Q: What does r²SCAN give for an In atom (bonded to 6 O; to 5 O without the defect; 2.70 Å from the defect) at interstitial H (charge +1; as a hydroxyl; nearest metals Zn at 2.5 Å, Zn at 2.5 Å, In at 2.7 Å, In at 2.7 Å and In at 2.8 Å) in amorphous InZnO_x (In/Zn = 5/1) (remark: such values missed their lab check, which had only other elements; a learned potential made the glass)?
A: The quadrupole coupling constant C_Q of ¹¹⁵In is 213 MHz and the η (EFG) is 0.85.

Q: What does LAK on r²SCAN geometries give for an In atom (bonded to 6 O; to 4 O without the defect; 3.94 Å from the defect) at an O vacancy holding one H (charge +1; as H on metal; the missing O was bonded to 3 In; nearest metals In at 2.0 Å, In at 2.3 Å, In at 3.4 Å, In at 3.6 Å and In at 3.8 Å) in amorphous InZnO_x (In/Zn = 2/1) (remark: such values missed their lab check, which had only other elements; a learned potential made the glass)?
A: The quadrupole coupling constant C_Q of ¹¹⁵In is 246 MHz.